{"compound": "Au1 O1 Zr3", "space_group": "Cmcm, no. 63", "method": "Boltzmann equation in r2SCAN", "share of the lattice thermal conductivity that is tunnelling between modes at 300 K by the Boltzmann equation in r2SCAN [%]": 3.67, "mean width of the phonons, as a share of their frequency, at 300 K by the Boltzmann equation in r2SCAN [%]": 2.11}
{"compound": "Zn2Sn2SbP3", "space_group": "C2", "method": "Boltzmann equation in r2SCAN+rVV10", "share of the lattice thermal conductivity that is tunnelling between modes at 300 K by the Boltzmann equation in r2SCAN [%]": 0.32, "ratio of the best direction's lattice thermal conductivity to the worst's at 300 K by the Boltzmann equation in r2SCAN": 1.15, "lattice thermal conductivity in its worst direction at 300 K by the Boltzmann equation in r2SCAN [W/(m K)]": 17.34, "mean width of the phonons, as a share of their frequency, at 300 K by the Boltzmann equation in r2SCAN [%]": 0.52, "mean lattice thermal conductivity at 300 K by the Boltzmann equation in r2SCAN [W/(m K)]": 18.29}
{"compound": "B1 C1 Na1", "space_group": "P6_3/mmc, no. 194", "method": "Boltzmann equation in r2SCAN", "share of the lattice thermal conductivity that is tunnelling between modes at 300 K by the Boltzmann equation in r2SCAN [%]": 0.00, "ratio of the best direction's lattice thermal conductivity to the worst's at 300 K by the Boltzmann equation in r2SCAN": 4.32, "lattice thermal conductivity in its worst direction at 300 K by the Boltzmann equation in r2SCAN [W/(m K)]": 26.53, "mean width of the phonons, as a share of their frequency, in r2SCAN at 300 K [%]": 0.6, "mean lattice thermal conductivity in r2SCAN at 300 K [W/(m K)]": 85.23}
{"compound": "SiS", "space_group": "Cmc21", "method": "Boltzmann equation in r2SCAN+D4", "share of the lattice thermal conductivity that is tunnelling between modes at 300 K by the Boltzmann equation in r2SCAN [%]": 1.14, "mean lattice thermal conductivity in r2SCAN with dispersion forces at 300 K [W/(m K)]": 10.4, "mean width of the phonons, as a share of their frequency, at 300 K by the Boltzmann equation in r2SCAN [%]": 2.93, "lattice thermal conductivity in its worst direction at 300 K by the Boltzmann equation in r2SCAN [W/(m K)]": 0.98, "ratio of the best direction's lattice thermal conductivity to the worst's at 300 K by the Boltzmann equation in r2SCAN": 16.64}
{"compound": "Ge3 Mg2 O8", "space_group": "C2/m, no. 12", "method": "Boltzmann equation in r2SCAN", "share of the lattice thermal conductivity that is tunnelling between modes at 300 K by the Boltzmann equation in r2SCAN [%]": 2.52, "ratio of the best direction's lattice thermal conductivity to the worst's at 300 K by the Boltzmann equation in r2SCAN": 1.72, "lattice thermal conductivity in its worst direction at 300 K by the Boltzmann equation in r2SCAN [W/(m K)]": 14.27, "mean width of the phonons, as a share of their frequency, at 300 K by the Boltzmann equation in r2SCAN [%]": 1.39, "mean lattice thermal conductivity at 300 K by the Boltzmann equation in r2SCAN [W/(m K)]": 19.14}
{"compound": "rhombohedral AlF3", "method": "Boltzmann equation in r2SCAN", "share of the lattice thermal conductivity that is tunnelling between modes at 300 K by the Boltzmann equation in r2SCAN [%]": 2.56, "ratio of the best direction's lattice thermal conductivity to the worst's at 300 K by the Boltzmann equation in r2SCAN": 1.41, "lattice thermal conductivity in its worst direction at 300 K by the Boltzmann equation in r2SCAN [W/(m K)]": 18.22, "mean width of the phonons, as a share of their frequency, at 300 K by the Boltzmann equation in r2SCAN [%]": 1.04, "mean lattice thermal conductivity in r2SCAN at 300 K [W/(m K)]": 20.7, "experiment": "AlF3 (phase not stated): thermal conductivity = 0.31 W/(m K) (cross-plane, 0.194-0.544 um film on sapphire)"}
{"compound": "Ba1 O4 Y2", "space_group": "Pnma, no. 62", "method": "Boltzmann equation in r2SCAN", "share of the lattice thermal conductivity that is tunnelling between modes at 300 K by the Boltzmann equation in r2SCAN [%]": 7.14, "ratio of the lattice thermal conductivity in r2SCAN at 300 K in the best direction to that in the worst": 2.55, "lattice thermal conductivity in r2SCAN at 300 K in the worst direction [W/(m K)]": 3.38, "mean width of the phonons, as a share of their frequency, in r2SCAN at 300 K [%]": 2.1, "mean lattice thermal conductivity at 300 K by the Boltzmann equation in r2SCAN [W/(m K)]": 5.32, "experiment": "thermal conductivity = 3.1 W/(m K) (orthorhombic, 298 K)"}
{"compound": "Al1 Li1 Te2", "space_group": "I-42d, no. 122", "method": "Boltzmann equation in r2SCAN", "share of the lattice thermal conductivity that is tunnelling between modes at 300 K by the Boltzmann equation in r2SCAN [%]": 1.32, "ratio of the best direction's lattice thermal conductivity to the worst's at 300 K by the Boltzmann equation in r2SCAN": 1.35, "lattice thermal conductivity in its worst direction at 300 K by the Boltzmann equation in r2SCAN [W/(m K)]": 6.39, "mean width of the phonons, as a share of their frequency, at 300 K by the Boltzmann equation in r2SCAN [%]": 1.11, "mean lattice thermal conductivity in r2SCAN at 300 K [W/(m K)]": 7.1}
{"compound": "Ga1 La1 O6 Te1", "space_group": "P-31c, no. 163", "method": "Boltzmann equation in r2SCAN", "share of the lattice thermal conductivity that is tunnelling between modes at 300 K by the Boltzmann equation in r2SCAN [%]": 5.07, "ratio of the best direction's lattice thermal conductivity to the worst's at 300 K by the Boltzmann equation in r2SCAN": 1.27, "lattice thermal conductivity in its worst direction at 300 K by the Boltzmann equation in r2SCAN [W/(m K)]": 5.92, "mean width of the phonons, as a share of their frequency, in r2SCAN at 300 K [%]": 1.5, "mean lattice thermal conductivity in r2SCAN at 300 K [W/(m K)]": 6.98}
{"compound": "ZrSnTe4", "space_group": "Cmc21", "method": "Boltzmann equation in r2SCAN+rVV10", "share of the lattice thermal conductivity that is tunnelling between modes at 300 K by the Boltzmann equation in r2SCAN [%]": 2.00, "ratio of the best direction's lattice thermal conductivity to the worst's at 300 K by the Boltzmann equation in r2SCAN": 7.21, "lattice thermal conductivity in r2SCAN with dispersion forces at 300 K in the worst direction [W/(m K)]": 0.82, "mean width of the phonons, as a share of their frequency, in r2SCAN with dispersion forces at 300 K [%]": 1.7, "mean lattice thermal conductivity at 300 K by the Boltzmann equation in r2SCAN [W/(m K)]": 2.92}
{"compound": "Al1 Cd1 Sb1 Se1", "space_group": "R3m, no. 160", "method": "Boltzmann equation in r2SCAN", "share of the lattice thermal conductivity that is tunnelling between modes at 300 K by the Boltzmann equation in r2SCAN [%]": 0.62, "ratio of the best direction's lattice thermal conductivity to the worst's at 300 K by the Boltzmann equation in r2SCAN": 1.21, "lattice thermal conductivity in its worst direction at 300 K by the Boltzmann equation in r2SCAN [W/(m K)]": 7.64, "mean width of the phonons, as a share of their frequency, at 300 K by the Boltzmann equation in r2SCAN [%]": 0.98, "mean lattice thermal conductivity in r2SCAN at 300 K [W/(m K)]": 8.7}
{"compound": "Tm5Pt2Te2", "space_group": "Cmce", "method": "Boltzmann equation in r2SCAN", "share of the lattice thermal conductivity that is tunnelling between modes at 300 K by the Boltzmann equation in r2SCAN [%]": 17.22, "mean width of the phonons, as a share of their frequency, in r2SCAN at 300 K [%]": 2.2}
{"compound": "Ba1 In2 P2", "space_group": "P2_1/m, no. 11", "method": "Boltzmann equation in r2SCAN", "share of the lattice thermal conductivity that is tunnelling between modes at 300 K by the Boltzmann equation in r2SCAN [%]": 4.55, "ratio of the lattice thermal conductivity in r2SCAN at 300 K in the best direction to that in the worst": 2.97, "lattice thermal conductivity in r2SCAN at 300 K in the worst direction [W/(m K)]": 1.49, "mean width of the phonons, as a share of their frequency, in r2SCAN at 300 K [%]": 1.1, "mean lattice thermal conductivity at 300 K by the Boltzmann equation in r2SCAN [W/(m K)]": 2.80}
{"compound": "CoGa2S4", "space_group": "I-4", "method": "Boltzmann equation in r2SCAN+rVV10", "share of the lattice thermal conductivity that is tunnelling between modes at 300 K by the Boltzmann equation in r2SCAN [%]": 0.37, "mean width of the phonons, as a share of their frequency, at 300 K by the Boltzmann equation in r2SCAN [%]": 0.60}
{"compound": "Ca2La2MgTi3O12", "space_group": "P1", "method": "Boltzmann equation in r2SCAN", "share of the lattice thermal conductivity that is tunnelling between modes at 300 K by the Boltzmann equation in r2SCAN [%]": 37.81, "ratio of the best direction's lattice thermal conductivity to the worst's at 300 K by the Boltzmann equation in r2SCAN": 1.19, "lattice thermal conductivity in its worst direction at 300 K by the Boltzmann equation in r2SCAN [W/(m K)]": 2.28, "mean width of the phonons, as a share of their frequency, at 300 K by the Boltzmann equation in r2SCAN [%]": 3.98, "mean lattice thermal conductivity in r2SCAN at 300 K [W/(m K)]": 2.45}
{"compound": "Ba1 Cr1 O6 Te1", "space_group": "C2, no. 5", "method": "Boltzmann equation in r2SCAN", "share of the lattice thermal conductivity that is tunnelling between modes at 300 K by the Boltzmann equation in r2SCAN [%]": 8.29, "mean width of the phonons, as a share of their frequency, at 300 K by the Boltzmann equation in r2SCAN [%]": 2.96}
{"compound": "Al1 Ga2 N3", "space_group": "Imm2, no. 44", "method": "Boltzmann equation in r2SCAN", "share of the lattice thermal conductivity that is tunnelling between modes at 300 K by the Boltzmann equation in r2SCAN [%]": 0.07, "ratio of the best direction's lattice thermal conductivity to the worst's at 300 K by the Boltzmann equation in r2SCAN": 1.31, "lattice thermal conductivity in its worst direction at 300 K by the Boltzmann equation in r2SCAN [W/(m K)]": 114.24, "mean width of the phonons, as a share of their frequency, in r2SCAN at 300 K [%]": 0.3, "mean lattice thermal conductivity at 300 K by the Boltzmann equation in r2SCAN [W/(m K)]": 126.98}
{"compound": "Ag4 O4 Si1", "space_group": "P4_2/n, no. 86", "method": "Boltzmann equation in r2SCAN", "share of the lattice thermal conductivity that is tunnelling between modes at 300 K by the Boltzmann equation in r2SCAN [%]": 27.06, "ratio of the best direction's lattice thermal conductivity to the worst's at 300 K by the Boltzmann equation in r2SCAN": 1.38, "lattice thermal conductivity in its worst direction at 300 K by the Boltzmann equation in r2SCAN [W/(m K)]": 0.83, "mean width of the phonons, as a share of their frequency, at 300 K by the Boltzmann equation in r2SCAN [%]": 5.77, "mean lattice thermal conductivity at 300 K by the Boltzmann equation in r2SCAN [W/(m K)]": 1.04}
{"compound": "As4 Ga2 Ge1 Hg1", "space_group": "I-42m, no. 121", "method": "Boltzmann equation in r2SCAN+rVV10", "share of the lattice thermal conductivity that is tunnelling between modes at 300 K by the Boltzmann equation in r2SCAN [%]": 1.41, "ratio of the best direction's lattice thermal conductivity to the worst's at 300 K by the Boltzmann equation in r2SCAN": 1.13, "lattice thermal conductivity in its worst direction at 300 K by the Boltzmann equation in r2SCAN [W/(m K)]": 5.34, "mean width of the phonons, as a share of their frequency, at 300 K by the Boltzmann equation in r2SCAN [%]": 1.20, "mean lattice thermal conductivity in r2SCAN with dispersion forces at 300 K [W/(m K)]": 5.82}
{"compound": "YVO2(SeO3)2", "space_group": "P21/c", "method": "Boltzmann equation in r2SCAN", "share of the lattice thermal conductivity that is tunnelling between modes at 300 K by the Boltzmann equation in r2SCAN [%]": 37.09, "ratio of the best direction's lattice thermal conductivity to the worst's at 300 K by the Boltzmann equation in r2SCAN": 1.52, "lattice thermal conductivity in its worst direction at 300 K by the Boltzmann equation in r2SCAN [W/(m K)]": 0.78, "mean width of the phonons, as a share of their frequency, at 300 K by the Boltzmann equation in r2SCAN [%]": 4.25}
{"compound": "Bi1 O8 P2 Sc1", "space_group": "I-4m2, no. 119", "method": "Boltzmann equation in r2SCAN", "share of the lattice thermal conductivity that is tunnelling between modes at 300 K by the Boltzmann equation in r2SCAN [%]": 10.85, "ratio of the best direction's lattice thermal conductivity to the worst's at 300 K by the Boltzmann equation in r2SCAN": 1.42, "lattice thermal conductivity in its worst direction at 300 K by the Boltzmann equation in r2SCAN [W/(m K)]": 3.10, "mean width of the phonons, as a share of their frequency, at 300 K by the Boltzmann equation in r2SCAN [%]": 2.87, "mean lattice thermal conductivity at 300 K by the Boltzmann equation in r2SCAN [W/(m K)]": 3.54, "mean lattice thermal conductivity in r2SCAN at 300 K in grains of 20 nm [W/(m K)]": 2.17}
{"compound": "Cd2 Mg1 O3", "space_group": "Cmc2_1, no. 36", "method": "Boltzmann equation in r2SCAN", "share of the lattice thermal conductivity that is tunnelling between modes at 300 K by the Boltzmann equation in r2SCAN [%]": 1.75, "ratio of the best direction's lattice thermal conductivity to the worst's at 300 K by the Boltzmann equation in r2SCAN": 1.66, "lattice thermal conductivity in r2SCAN at 300 K in the worst direction [W/(m K)]": 6.70, "mean width of the phonons, as a share of their frequency, at 300 K by the Boltzmann equation in r2SCAN [%]": 1.29, "mean lattice thermal conductivity at 300 K by the Boltzmann equation in r2SCAN [W/(m K)]": 8.75}
{"compound": "rock-salt MgSe", "space_group": "Fm-3m", "method": "Boltzmann equation in r2SCAN+rVV10", "share of the lattice thermal conductivity that is tunnelling between modes at 300 K by the Boltzmann equation in r2SCAN [%]": 0.96, "ratio of the best direction's lattice thermal conductivity to the worst's at 300 K by the Boltzmann equation in r2SCAN": 1.00, "lattice thermal conductivity in its worst direction at 300 K by the Boltzmann equation in r2SCAN [W/(m K)]": 12.15, "mean width of the phonons, as a share of their frequency, at 300 K by the Boltzmann equation in r2SCAN [%]": 2.87, "mean lattice thermal conductivity at 300 K by the Boltzmann equation in r2SCAN [W/(m K)]": 12.15}
{"compound": "calcite-type InBO3", "space_group": "R-3c, no. 167", "method": "Boltzmann equation in r2SCAN", "share of the lattice thermal conductivity that is tunnelling between modes at 300 K by the Boltzmann equation in r2SCAN [%]": 1.69, "ratio of the lattice thermal conductivity in r2SCAN at 300 K in the best direction to that in the worst": 1.01, "lattice thermal conductivity in r2SCAN at 300 K in the worst direction [W/(m K)]": 16.51, "mean width of the phonons, as a share of their frequency, in r2SCAN at 300 K [%]": 1.1, "mean lattice thermal conductivity at 300 K by the Boltzmann equation in r2SCAN [W/(m K)]": 16.65}